Computed values

compound, space group, system, method, remark, result
monoclinic HfO2, P21/c, "Y on Hf's site next to a vacancy of O, on the O site with 3 Hf neighbours at a mean 2.08 Å, net spin 0 μB at charge -1 and 1 μB at charge -2", HSE06, the pair isn't bound at some charges; the host also self-traps holes; such values missed their lab check, emission width at 0 K (hole capture at charge -2) 0.48 eV
cubic Si (elemental silicon), #227, "Ta at an Si lattice site, negative Frank partial (vacancy type),, Burgers vector 1/3⟨111⟩, line along ⟨110⟩, fault plane (111), core structure: 5/7 ring, with every atom fourfold, one defect per 15.4 Å of line", HSE06 on r2SCAN geometries, the same calculation in r2SCAN missed its lab check, "binding energy to the dislocation (positive if they attract, charge 0) 2.14 eV; binding energy to the dislocation (positive if they attract, charge +1) 2.21 eV; binding energy to the dislocation (positive if they attract, charge -1) 2.13 eV"
the gas-phase protolysis Ta(NH2)3Br2 + NH3 → Ta(NH2)4Br + HBr, -, -, r2SCAN-D4 on a saddle from the learned potential OrbMol-v2, not checked against measurements; DFT didn't confirm this saddle, transition-state electronic energy relative to the separated reactants (singlet path) 30.3 kJ/mol
amorphous indium-gallium oxide (1:2 In:Ga), -, "O atom (bonded to 3 In and 1 Ga; 2.75 Å from the defect) at an O vacancy holding two H (charge +2; as one H on metal and a hydroxyl; the missing O was bonded to 2 Ga; nearest metals Ga at 1.8 Å, Ga at 2.0 Å, Ga at 2.7 Å, In at 3.3 Å and In at 3.5 Å)", HSE06 on r2SCAN geometries, such values missed their lab check; a learned potential made the glass, quadrupole coupling C_Q of ¹⁷O 3.56 MHz